Simulation summary

Ta2NbC3 [Immm]
functional: PBE
lattice constant a: 3.168 Å
lattice constant b: 4.481 Å
lattice constant c: 9.505 Å

Cs$_2$LiInCl$_6$ [P4/mmm, no. 123]
functional: PBEsol
lattice constant a: 5.145 Å
lattice constant c: 10.58 Å
density: 3.559 g/cm³
mean distance to the nearest neighbour: 2.692 Å
mean distance from In to its 6 nearest neighbours: 2.517 Å

E-phase TiNiSi, Sn$_{Si}$, 1 in every 8 substituted
functional: PBEsol
lattice constant a: 6.149 Å
lattice constant b: 3.679 Å
lattice constant c: 7.007 Å
mean distance from the doped site to its 9 nearest neighbours: 2.603 Å
change in volume per atom: 3.228 %

Mg$_2$Zn$_3$O$_5$ [R3m, no. 160], N$_{O}$ (site 4 of 5), dopant: N, 20%
functional: PBE
lattice constant a: 3.244 Å
lattice constant c: 40.30 Å
mean distance from the doped site to its 4 nearest neighbours: 1.990 Å
change in volume per atom: -0.585 %